First-principles data

| crystal | symmetry | functional | remark | formation energy [eV per atom] |
|---|---|---|---|---|
| barium silver arsenide (Ba₂AgAs) | Fm3̄m | DFT (PBEsol) | - | -0.70 |
| Bi₂Br₄ICl | Cm | r2SCAN+rVV10 | - | -1.03 |
| niobium titanium germanide (NbTiGe) | P6̄2m | BLYP | doubtful: it includes the strain energy of another functional's geometry | -0.40 |
| potassium gallium fluoride (KGaF₄) | P4/mmm | DFT (r2SCAN) | - | -2.98 |
| lanthanum indium fluoride (LaInF₆) | R3̄ | DFT (PBEsol) | - | -3.28 |
| BaRh2Zn3 | P6/mmm | hybrid DFT (HSE06) | - | -0.46 |
| cobalt aluminum germanide (Co₂Al₂Ge) | P3̄m1 | TPSS | doubtful: it includes the strain energy of another functional's geometry | -0.40 |
| Sr-Pd-Pt-Pb compound Sr₂PdPtPb₆ | Amm2 | DFT (r2SCAN) | - | -0.47 |